Calculated properties

formula  symmetry  case  functional  average volume per atom [Å³ per atom]
Ni3Cu3Sn2  Pmm2, no. 25  -  DFT (PBE)  14
ordered Ga0.5Al0.5P  P-4m2, no. 115  -  DFT (PBE)  21
PdAuSn8  C222, no. 21  ε_biax = +0.8% in the (010) plane  PET-MAD-S 1.6 (machine-learned potential)  25
ordered In0.25Ga0.75N  P3m1, no. 156  ε_biax = +0.5% in the (0001) plane  PET-OMAD-S (machine-learned potential)  12
ordered Cd0.5Hg0.5S0.5Te0.5  P4/mmm, no. 123  -  MACE-MPA-0 (machine-learned potential)  26
Ti4ZnPbC2  P-6m2, no. 187  -  MACE-MPA-0 (machine-learned potential)  15
Ti2PdZn  P4/mmm  -  DFT (PBEsol)  15
HgZnOSe  P3m1, no. 156  -  DFT (PBEsol)  19
Pb7S5Te2  C2/m, no. 12  under uniaxial strain of +0.75% in the [010] direction  DFT (PBEsol)  28
MoReS4  P-6m2, no. 187  at 4 GPa  PBE+D3(BJ)  16
ordered Ge0.25Si0.75  R3m, no. 160  ε_biax = +1.5% in the (0001) plane  GFN1-xTB (tight binding)  23
LaZnSbO  P4/nmm  -  DFT (PBE)  22